r2SCAN+rVV10 run on YSc2GaAlN5 (Cm, monoclinic) (remark: doubtful: it includes the strain energy of another functional's geometry) finished: energy relative to the composition-weighted average of Y3GaAlN5 and Sc3GaAlN5 in their Cm forms = 28.27 meV atom⁻¹
DFT-PBE run on Y2ScGaAlN5 (Cm, monoclinic) (remark: doubtful: it includes the strain energy of another functional's geometry) finished: energy relative to the composition-weighted average of Y3GaAlN5 and Sc3GaAlN5 in their Cm forms = 22.96 meV atom⁻¹